Calculated properties

DFT-r2SCAN predicts that niobium indium carbide MAX phase (+1.5% biaxial (11-20) strain at constant perpendicular cell length) has an average DOS within approximately ±0.2 eV of the Fermi level of 0.451 states/eV per atom, an E_strain of 8.268 meV atom⁻¹ and a mean in-plane normal stress in the tension-positive convention of 5.633 GPa.

DFT-PBE predicts that RuCuAl2 [P4/mmm] has an average DOS within approximately ±0.2 eV of the Fermi level of 0.298 states/eV per atom and a mean Fermi speed of 6.607 10⁵ m/s.

rev-vdW-DF2 gives CGe2Si2 [R3m, No. 160] (under 1 GPa) an average DOS within approximately ±0.2 eV of the Fermi level of 0.132 states/eV per atom.

DFT-PBE predicts that ordered TaSi0.5Ge1.5 [Amm2, No. 38] (constrained to the W2SiGe3 lattice) has an average DOS within approximately ±0.2 eV of the Fermi level of 0.268 states/eV per atom.

DFT-PBE gives MnFeNi6 [P4/mmm, No. 123] an average DOS within approximately ±0.2 eV of the Fermi level of 0.722 states/eV per atom, a spin polarization near E_F of -42.08 % and a largest local spin magnetic moment μ_spin of 3.358 μB.

DFT-PBE gives AgAl [P-6m2, No. 187] an average DOS within approximately ±0.2 eV of the Fermi level of 0.255 states/eV per atom, a mean Fermi speed of 10.09 10⁵ m/s, a polarization-averaged intraband plasma energy of 6.972 eV, an intraband plasma frequency ω_p (E ∥ ab) of 6.990 eV, a Drude plasma frequency for light polarized along c of 6.935 eV and an orientation-averaged ρλ product of 11.93 10⁻¹⁶ Ω m².

DFT-PBE predicts that PdCuAl4 [P4/mmm, No. 123] (remark: doubtful) has an average DOS within approximately ±0.2 eV of the Fermi level of 0.628 states/eV per atom.

DFT-r2SCAN gives AgSn2 [P6/mmm, No. 191] (under 2 GPa) an average DOS within approximately ±0.2 eV of the Fermi level of 0.352 states/eV per atom.

DFT-r2SCAN gives Pb5GeSi2 [Cm, No. 8] (constrained to the Sn5GeSi2 lattice) an average DOS within approximately ±0.2 eV of the Fermi level of 0.113 states/eV per atom.

AM05 predicts that WNbC2 [R-3m, No. 166] (constrained to the CrNbC2 lattice) has an average DOS within approximately ±0.2 eV of the Fermi level of 0.400 states/eV per atom and a mean Fermi speed of 7.251 10⁵ m/s.

DFT-r2SCAN predicts that ScYOsMg [F-43m, No. 216] has an average DOS within approximately ±0.2 eV of the Fermi level of 0.654 states/eV per atom and a mean Fermi speed of 4.079 10⁵ m/s.

DFT-PBEsol predicts that LaAl4 [I4/mmm, No. 139] has an average DOS within approximately ±0.2 eV of the Fermi level of 0.496 states/eV per atom.

LAK gives cobalt monoantimonide [P6_3/mmc, No. 194] (constrained to the CoAs lattice) an average DOS within approximately ±0.2 eV of the Fermi level of 0.426 states/eV per atom, a mean Fermi speed of 7.001 10⁵ m/s and a largest local spin magnetic moment μ_spin of 0.000 μB.

LAK gives AgCuSn2 [Pmm2] (on the lattice of AgCuAl2) an average DOS within approximately ±0.2 eV of the Fermi level of 0.311 states/eV per atom and a mean Fermi speed of 10.95 10⁵ m/s.

optB86b-vdW gives IrCu5 [R-3m, No. 166] (under 6 GPa) an average DOS within approximately ±0.2 eV of the Fermi level of 0.586 states/eV per atom.

rev-vdW-DF2 gives PbGe [F-43m, No. 216] an average DOS within approximately ±0.2 eV of the Fermi level of 0.184 states/eV per atom and a mean Fermi speed of 8.063 10⁵ m/s.

MS2 gives Nb6AlAs [Pm-3, No. 200] an average DOS within approximately ±0.2 eV of the Fermi level of 1.171 states/eV per atom.

vdW-DF-C09 gives Mg7Li [P-6m2, No. 187] ((0001) biaxial strain, ε = -1.5%) an average DOS within approximately ±0.2 eV of the Fermi level of 0.383 states/eV per atom, an E_strain of 2.762 meV atom⁻¹ and a mean in-plane normal stress in the tension-positive convention of -1.318 GPa.

DFT-PBE gives Ti2Mo2CN3 [Imm2] (+2.25% shear strain between [001] and [100]) an average DOS within approximately ±0.2 eV of the Fermi level of 0.375 states/eV per atom, an E_strain of 2.639 meV atom⁻¹ and a shearing stress (τ) of 3.752 GPa.

DFT-PBEsol predicts that LuOs2Si2 [I4/mmm, No. 139] ((100) biaxial strain, ε = +3%) has an average DOS within approximately ±0.2 eV of the Fermi level of 0.622 states/eV per atom, an E_strain of 26.58 meV atom⁻¹ and a mean in-plane normal stress in the tension-positive convention of 8.388 GPa.

PW91 gives AgCuAl [I4mm, No. 107] an average DOS within approximately ±0.2 eV of the Fermi level of 0.224 states/eV per atom and a mean Fermi speed of 11.09 10⁵ m/s.

DFT-r2SCAN gives InAlO3 [Pm-3m, No. 221] (remark: doubtful) an average DOS within approximately ±0.2 eV of the Fermi level of 0.164 states/eV per atom.

WC predicts that SnHgSeTe [Pmm2] has an average DOS within approximately ±0.2 eV of the Fermi level of 0.210 states/eV per atom and a mean Fermi speed of 6.677 10⁵ m/s.

DFT-PBEsol predicts that PtNiSi [F-43m, No. 216] ((110) biaxial strain, ε = +3%) has an average DOS within approximately ±0.2 eV of the Fermi level of 0.452 states/eV per atom, a mean Fermi speed of 6.164 10⁵ m/s and a mean in-plane normal stress in the tension-positive convention of 4.949 GPa.